{"formula": "polar orthorhombic ZrO₂", "case": "Na interstitial (Naᵢ)", "xc": "DFT-r2SCAN", "remark": "this charge state isn't settled", "Bader charge of the Na atom (defect charge -1) [e]": 0.82}
{"formula": "amorphous-phase HfO₂", "case": "reaction Hf-O + CH3OH → Hf-OCH3 + H-O of one molecule with one Hf-O bond, single typical site: bond length 2.2 Å, Hf under attack with 8 O neighbors, departing O with 3 Hf neighbors and angles to the bond of 103° and 144°", "xc": "PBE0-D3(BJ) on r2SCAN+rVV10 geometries", "remark": "barely checked against measurements; a learned potential made the glass; other bonds change too; probably about 0.2 eV too low, to judge by coupled cluster on molecules; the search is unsure in glasses with a metal; includes the molecule's move from another atom, where it may react more easily; the attacked bond doesn't fully break", "activation barrier (from the molecule's lowest state beside the bond) [eV]": 2.10}
{"formula": "clean (110) facet of W", "case": "reaction Mo(C6H6)2 → C12H11Mo* + H* (by C-H scission) at a full inhibitor layer of aniline (bound by aniline → C6H6N* + ½ H2; 2.0 per nm²), 1.48 nm² supercell", "xc": "rev-vdW-DF2//r2SCAN+rVV10", "remark": "not checked against measurements; a spectator ligand has slipped on or left its metal; a structure isn't fully relaxed; other bonds change too", "reaction energy (from the separated reactants to the adsorbed products) [eV]": 0.29}
{"formula": "amorphous Ga-Zn oxide (Ga:Zn = 2:1)", "case": "Zn atom (neighbours O at 1.97, 2.09, 2.12, 2.16 and 2.21 Å; nearest metal Zn at 2.82 Å; 2.71 Å from the defect) at an O vacancy holding two H (charge +1; as two H on metals; the missing O was bonded to 2 Ga and 2 Zn; nearest metals Ga at 2.2 Å, Zn at 2.4 Å, Ga at 2.4 Å, Zn at 2.6 Å and Ga at 3.6 Å)", "xc": "DFT-r2SCAN", "remark": "a learned potential made the glass; this form is never the stable one in HSE06", "net s spin on the atom (in its PAW sphere) [electrons]": -0.002, "net p spin on the atom (in its PAW sphere) [electrons]": -0.002, "net d spin on the atom (in its PAW sphere) [electrons]": 0.001}
{"formula": "bare TiN(100) surface", "case": "MoCl5 adsorbed on a full inhibitor layer of pyridine (bound by pyridine → C5H4N* + ½ H2; 4.5 per nm²), 1.78 nm² supercell", "xc": "r2SCAN+rVV10", "remark": "not checked against measurements; its electronic state is in doubt; the adsorbed precursor is ionized, so this holds only at about one per cell", "molecular adsorption energy (negative if bound) [eV]": -2.52}
{"formula": "Re adatom on free-standing DV-graphene", "xc": "r2SCAN+rVV10", "remark": "this method missed its lab check", "energy relative to bulk Re (at its deepest site) [eV]": -0.43, "energy relative to bulk Re (at the transition state for passing through) [eV]": 1.10, "energy relative to an adatom on the pristine sheet (at its deepest site) [eV]": -8.23, "energy relative to an adatom on the pristine sheet (at the transition state for passing through) [eV]": -6.69}
{"formula": "adsorbed layer of Br atoms on Al-terminated Al₃Ta(110)", "case": "surface cell area 1.4 nm²", "xc": "rev-vdW-DF2", "remark": "the surface itself rearranges; may be far too high, as forms that rebuild the surface were set aside", "work function (7.9 per nm²) [eV]": 4.97, "mean Bader charge per adsorbate (7.9 per nm²) [e]": -0.77, "work function (8.6 per nm²) [eV]": 5.11, "mean Bader charge per adsorbate (8.6 per nm²) [e]": -0.76, "work function (10.0 per nm²) [eV]": 5.41, "mean Bader charge per adsorbate (10.0 per nm²) [e]": -0.76}
{"formula": "B1 MgO", "case": "Pb incorporated on the Mg sublattice (Pb(Mg)), 1 × 10²⁰ neutral defects per cubic centimeter", "xc": "PBEsol (partly with r2SCAN force constants) + T-matrix and Boltzmann transport", "remark": "the same calculation in r2SCAN missed its lab check", "mean phonon-defect scattering rate from the mass change alone (2 THz) [ns⁻¹]": 17, "mean phonon-defect scattering rate from the mass change alone (3 THz) [ns⁻¹]": 710, "mean phonon-defect scattering rate from the mass change alone (4 THz) [ns⁻¹]": 130, "mean phonon-defect scattering rate from the mass change alone (6 THz) [ns⁻¹]": 42, "mean phonon-defect scattering rate from the mass change alone (8 THz) [ns⁻¹]": 25, "mean phonon-defect scattering rate from the mass change alone (12 THz) [ns⁻¹]": 20}
{"formula": "wurtzite-structure AlN containing 12.5 at.% calcium and 12.5 at.% hafnium relative to total cations", "case": "zero stress, one Al₃₆Ca₆Hf₆N₄₈ special quasirandom structure (SQS)", "xc": "r2SCAN+rVV10", "mean Bader charge of Al [e]": 2.49, "mean Bader charge of Hf [e]": 2.31, "mean Bader charge of Ca [e]": 1.43, "mean Bader charge of N [e]": -2.34}
{"formula": "initially bare Cu(110), after adsorbing 1.4 O per nm²", "case": "0.72 nm² cell", "xc": "r2SCAN+rVV10", "number of broken back bonds in the cell": 0.0}
{"formula": "amorphous SiOCN with 11% H (modelled as Si40O40N18C10H14)", "case": "one Ar atom, at one cell's lowest site, centred 2.83 Å from the nearest atom of the undisturbed glass, closest contact Ar to H 2.83 Å, at rest", "xc": "r2SCAN+rVV10", "remark": "the glass is a bond-switching model", "Bader charge of Ar [e]": 0.00, "largest displacement of an atom of the glass [Å]": 0.01, "strain energy of the glass [eV]": 0.00}
{"formula": "wurtzite Al0.75Sc0.25N with Ga on 33.3% of the cation sites", "case": "stress-free, one quasi-random Al20Ga16Sc12N48 cell", "xc": "r2SCAN+rVV10", "mean Born effective charge of N (perpendicular to c) [e]": -2.73, "mean Born effective charge of N (along c) [e]": -2.87}